DFT results

alpha-quartz SiO2 in P3221, Re on Si's site, net spin 1 μB at charge +2 and 2 μB at charge +1 / HISS (remark: such values missed their lab check) / FWHM at 0 K of the luminescence from electron capture by a centre of charge +2: 0.66 eV
a-InGaZnO₄ model prepared by cooling at 270 K/ps, Ga atom (bonded to 4 O; 2.34 Å from the defect) at interstitial H (charge -1; as a hydroxyl; nearest metals Ga at 2.3 Å, Ga at 2.8 Å, In at 3.3 Å, In at 3.3 Å and In at 3.6 Å) / HSE06 on r2SCAN geometries (remark: such values missed their lab check; a learned potential made the glass; metals trap two of the electrons, and in HSE06 such forms are almost never as stable as charge +1) / C_Q(⁷¹Ga): 15.1 MHz